formula, symmetry, theory, net magnetization [μB/atom]
CaMg2Bi2, P-3m1, DFT-HSE06, 0.0